{"formula": "amorphous Ga2O3 (a-Ga2O3)", "case": "Ga atom (bonded to 4 O; 2.84 Å from the defect) at interstitial H (charge -1; as a hydroxyl; nearest metals Ga at 2.4 Å, Ga at 2.6 Å, Ga at 2.8 Å, Ga at 2.8 Å and Ga at 2.9 Å)", "xc": "DFT-r2SCAN", "remark": "not checked against measurements; a learned potential made the glass; metals trap two of the electrons; without the cell's charged background, about 0.2 eV higher per unit of positive charge; with the core hole its sign may differ", "initial-state Ga 1s core-level binding energy shift relative to the Ga average in the defect-free film [eV]": 0.50, "Ga 1s binding energy shift without final-state effects, relative to the same atom in the absence of the defect [eV]": 0.27}
{"formula": "non-crystalline Ga-Zn oxide of metal composition Ga:Zn = 1:1", "case": "Ga atom (with a share of the trapped electrons; neighbours O at 1.85, 1.87 and 1.94 Å; nearest metal Ga at 2.59 Å; 3.73 Å from the defect) at interstitial H (charge -1; as a hydroxyl; nearest metals Zn at 2.2 Å, Zn at 2.4 Å, Ga at 2.5 Å, Ga at 3.0 Å and Ga at 3.0 Å)", "xc": "DFT-r2SCAN", "remark": "not checked against measurements; a learned potential made the glass; metals trap two of the electrons; includes a lasting rearrangement of the glass; without the cell's charged background, about 0.2 eV higher per unit of positive charge; with the core hole its sign may differ", "initial-state Ga 1s core-level binding energy shift relative to the Ga average in the defect-free film [eV]": 0.16, "Ga 1s binding energy shift without final-state effects, relative to the same atom in the absence of the defect [eV]": 0.36}
{"formula": "non-crystalline In-Ga oxide of metal composition In:Ga = 1:5", "case": "Ga atom (bonded to 5 O; 2.99 Å from the defect) at an O vacancy with two H 4.2 and 7.2 Å away (charge +2; as one H on metal and a hydroxyl; the missing O was bonded to 3 Ga; the metals nearest to the vacant site are Ga at 1.9 Å, Ga at 2.2 Å, Ga at 2.3 Å, Ga at 3.0 Å and Ga at 3.0 Å)", "xc": "DFT-r2SCAN", "remark": "not checked against measurements; a learned potential made the glass; without the cell's charged background, about 0.2 eV higher per unit of positive charge; with the core hole its sign may differ", "initial-state Ga 1s core-level binding energy shift relative to the Ga average in the defect-free film [eV]": -0.52, "Ga 1s binding energy shift without final-state effects, relative to the same atom in the absence of the defect [eV]": 0.20}
{"formula": "non-crystalline In-Ga oxide of metal composition In:Ga = 1:2", "case": "Ga atom (bonded to 4 O; 3.59 Å from the defect) at an O vacancy (charge +2; the missing O was bonded to 1 In and 2 Ga; nearest metals In at 2.4 Å, Ga at 2.5 Å, Ga at 2.6 Å, Ga at 2.8 Å and Ga at 3.2 Å)", "xc": "DFT-r2SCAN", "remark": "not checked against measurements; a learned potential made the glass; includes a lasting rearrangement of the glass; without the cell's charged background, about 0.2 eV higher per unit of positive charge; with the core hole its sign may differ", "initial-state Ga 1s core-level binding energy shift relative to the Ga average in the defect-free film [eV]": 0.23, "Ga 1s binding energy shift without final-state effects, relative to the same atom in the absence of the defect [eV]": 0.06}
{"formula": "amorphous indium gallium zinc oxide with an atomic ratio of In:Ga:Zn = 1:4:1", "case": "Ga atom (bonded to 5 O; 2.80 Å from the defect) at an O vacancy holding two H (charge +2; as one H on metal and a hydroxyl; the missing O was bonded to 1 In, 1 Ga and 1 Zn; nearest metals Ga at 2.0 Å, In at 2.2 Å, Zn at 2.2 Å, Ga at 3.2 Å and Ga at 3.8 Å)", "xc": "DFT-r2SCAN", "remark": "not checked against measurements; a learned potential made the glass; without the cell's charged background, about 0.2 eV higher per unit of positive charge; with the core hole its sign may differ", "initial-state Ga 1s core-level binding energy shift relative to the Ga average in the defect-free film [eV]": 0.13, "Ga 1s binding energy shift without final-state effects, relative to the same atom in the absence of the defect [eV]": 0.30}
{"formula": "amorphous indium gallium zinc oxide with an atomic ratio of In:Ga:Zn = 3:2:1", "case": "Ga atom (bonded to 5 O; 3.58 Å from the defect) at interstitial H (charge -1; as H on metal; nearest metals In at 1.8 Å, Ga at 2.0 Å, Zn at 2.0 Å, Ga at 2.8 Å and Ga at 3.1 Å)", "xc": "DFT-r2SCAN", "remark": "not checked against measurements; a learned potential made the glass; usually not the lowest form at this charge; without the cell's charged background, about 0.2 eV higher per unit of positive charge; with the core hole its sign may differ", "initial-state Ga 1s core-level binding energy shift relative to the Ga average in the defect-free film [eV]": 0.20, "Ga 1s binding energy shift without final-state effects, relative to the same atom in the absence of the defect [eV]": 0.09}
{"formula": "non-crystalline Ga-Zn oxide of metal composition Ga:Zn = 5:1", "case": "Ga atom (with a share of the trapped electrons; neighbours O at 1.88, 1.89 and 1.90 Å; nearest metal Ga at 2.51 Å; 2.52 Å from the defect) at interstitial H (charge -1; as a hydroxyl; nearest metals Zn at 2.5 Å, Ga at 2.5 Å, Ga at 2.5 Å, Ga at 2.6 Å and Ga at 2.8 Å)", "xc": "DFT-r2SCAN", "remark": "not checked against measurements; a learned potential made the glass; metals trap two of the electrons; includes a lasting rearrangement of the glass; without the cell's charged background, about 0.2 eV higher per unit of positive charge; with the core hole its sign may differ", "initial-state Ga 1s core-level binding energy shift relative to the Ga average in the defect-free film [eV]": -0.12, "Ga 1s binding energy shift without final-state effects, relative to the same atom in the absence of the defect [eV]": 0.44}
{"formula": "amorphous In-Ga oxide (In:Ga = 1:1)", "case": "Ga atom (bonded to 4 O; 2.77 Å from the defect) at an O vacancy holding one H (charge +1; as H on metal; the missing O was bonded to 1 In and 2 Ga; nearest metals Ga at 1.9 Å, In at 2.2 Å, Ga at 2.4 Å, Ga at 2.9 Å and Ga at 3.5 Å)", "xc": "DFT-r2SCAN", "remark": "not checked against measurements; a learned potential made the glass; without the cell's charged background, about 0.2 eV higher per unit of positive charge; with the core hole its sign may differ", "initial-state Ga 1s core-level binding energy shift relative to the Ga average in the defect-free film [eV]": 0.43, "Ga 1s binding energy shift without final-state effects, relative to the same atom in the absence of the defect [eV]": 0.15}